Simulation summary

With BLYP, we obtain for the (100) surface of ZrPd6Au2 in C2/m (12.6 Å film) (remark: doubtful: it includes the strain energy of another functional's geometry) a surface formation energy of 1.01 J m-2.

With DFT-r2SCAN, we obtain for the (110) surface of Sc5Ir4Ga in P4/mmm (9.1 Å film) a surface formation energy of 1.71 J m-2.

Calculations on a RuMoGe4(100) slab in #11 (18.9 Å film) with DFT-r2SCAN yield a surface formation energy of 1.19 J m-2.

Calculations on a Cu5Pt6As(001) slab in #71 (17.6 Å film) with SevenNet-0 (machine-learned potential) yield a surface formation energy of 1.75 J m-2.

With PET-OMat-S (machine-learned potential), we obtain for a NiRhY3(110) slab in #11 (13.7 Å film) a surface formation energy of 1.15 J m-2.

Calculations on the (100) surface of Ga5As4Sb in I-4 (18.2 Å film) with r²SCAN+D3(BJ)-ATM (remark: doubtful: it includes the strain energy of another functional's geometry) yield a surface formation energy of 1.12 J m-2.

Calculations on a Sn2Pb3S3Se2(110) slab in #107 (8.9 Å film) with GAM (remark: doubtful: it includes the strain energy of another functional's geometry) yield a surface formation energy of 0.15 J m-2.

With DFT-HSE06, we obtain for the (110) surface of Sc5IrNi4 in P4/mmm (8.8 Å film) (remark: doubtful: it includes the strain energy of another functional's geometry) a surface formation energy of 1.43 J m-2.

With DFT-PBEsol, we obtain for an Al4Ru5Nb(110) slab in #123 (6.4 Å film) a surface formation energy of 2.55 J m-2.

Calculations on an Al2Cu3Ag2(001) slab in #12 (6.9 Å film) with DFT-PBEsol yield a surface formation energy of 1.27 J m-2.

Calculations on a ZnCd4Se2Te3(11-20) slab in #160 (8.8 Å film) with DFT-PBEsol yield a surface formation energy of 0.27 J m-2.

With TPSS, we obtain for a Zr2SrBaO6(100) slab in #121 (5.8 Å film) (remark: doubtful: it includes the strain energy of another functional's geometry) a surface formation energy of 0.96 J m-2.

With r²SCAN+D3(BJ)-ATM, we obtain for a Cu4Ag(001) slab in #12 (8.2 Å film) a surface formation energy of 2.00 J m-2.

Calculations on a Zn2AgHf2(100) slab in #127 (10.0 Å film) with DFT-r2SCAN yield a surface formation energy of 2.05 J m-2.

With DFT-r2SCAN, we obtain for the (11-20) surface of CoPdNi5 in R3m (6.3 Å film) a surface formation energy of 2.13 J m-2.

With DFT-PBEsol, we obtain for a Fe4B3(001) slab in #15 (3.7 Å film) a surface formation energy of 3.81 J m-2.